1. (10-10) Ru4Pt surface (P6_3/mmc, No. 194), film thickness 9.4 Å: HSE06 (remark: doubtful: it includes the strain energy of another functional's geometry) surface energy 2.93 J/m2
2. SbAs2Se6 (C2/c), (010) surface, 10.4 Å film: PBEsol surface energy 0.24 J/m2
3. Ag2In5Sn (Cm), (010) surface, 4.8 Å film: HSE06 (remark: doubtful: it includes the strain energy of another functional's geometry) surface energy 0.45 J/m2
4. (110) B2 ThSb surface, film thickness 8.1 Å: PET-MAD-S 1.6 (machine-learned potential) surface energy 0.79 J/m2